With PET-OMAD-S (machine-learned potential), we obtain for MgCdSe2 [I-42d] a formation energy per atom of -0.89 eV per atom.
Calculations on Y2AlN3 [Immm] with LDA (remark: doubtful: it includes the strain energy of another functional's geometry) yield a formation energy per atom of -1.65 eV per atom.
With PBEsol, we obtain for Li2SrTaNbO7 [I4mm] (1 + 1 superlattice) a formation energy per atom of -2.84 eV per atom.
With PBEsol, we obtain for Y3SiGeF [Pmm2] (1 + 1 superlattice) a formation energy per atom of -1.22 eV per atom.
Calculations on HfScV2Al4Sb4 [C222] (2 + 2 superlattice) with LDA yield a formation energy per atom of -0.18 eV per atom.
Calculations on PbHfN2 [Ima2] with PBEsol (remark: doubtful) yield a formation energy per atom of -0.71 eV per atom.
With PET-OMAD-S (machine-learned potential), we obtain for Hf2Zr2CN3 [Cm] (4 + 4 superlattice) a formation energy per atom of -1.76 eV per atom.
Calculations on Pb4GeCSn2 [P-4m2] (1 + 1 superlattice) with revTPSS yield a formation energy per atom of 0.71 eV per atom.